DFT-PBE gives PdCoGeSi in Pmn21, No. 31 an E_form of -0.38 eV atom⁻¹. DFT-PBEsol predicts that LiAgClBr in P4/mmm (+1.2% biaxial strain in the (100) plane) has a theoretical minimum direct energy gap of 3.108 eV. MACE-MPA-0 (machine-learned potential) gives Nb2ZrMoO8 in Pmm2, No. 25 (ε_[010] = -3%, uniaxial) a mean atomic volume of 11.1 A^3/atom. DFT-PBEsol gives SiGe in P-3m1 (+1.2% biaxial strain in the (0001) plane) a mean atomic volume of 21.9 A^3/atom.